NbS2, sheet, bilayer, one layer rotated by 180°, S at the hollow site; LDA; electron work function 6.4 eV
Mn2Cd2AsPI2 (space group P3m1, No. 156), superlattice, 2/2 stacking; LDA (remark: doubtful: differences from other cells or methods may come from unequal k-meshes, smearings or other settings); electronic density of states near the Fermi level (within about 0.4 eV) 0.551 states/eV per atom; spin polarization around the Fermi energy -17.33 %; largest local magnetic moment (spin contribution) 3.784 Bohr magnetons
zinc-blende GaN (space group F-43m, No. 216); PBEsol+D3(BJ); calculated Eg 1.8 eV [experiment: band gap 3.3 eV (zincblende, extrapolated to 0 K)]
SnS2, sheet, two layers, turned 180°, S over S; r2SCAN+D3(BJ); IP 7.1 eV
Bi2O2Te (space group I4/mmm, No. 139); SCAN; electronic density of states near the Fermi level (within about 0.4 eV) 0.053 states/eV per atom
AgCu3Ni2AlSn (space group Pmm2, No. 25), superlattice, 2/2 stacking; r2SCAN; V/N 13 A^3/atom
ordered In0.5Ga0.5P0.5Sb0.25As0.25 (space group Pmm2, No. 25), superlattice, 3/3 stacking; PBE; E_form -0.2 eV atom⁻¹
Sb2Se2Te, sheet, parallel-stacked bilayer, Se on top of Te; r2SCAN+D3(BJ); IP 5.4 eV